Calculated properties

According to r²SCAN, NbTaTe8 [No. 89] (remark: doubtful: the cell and its end members may not have kept one structure) has a mixing energy relative to NbTe4 and TaTe4 in the P4/mcc structure of -0.864 meV per atom.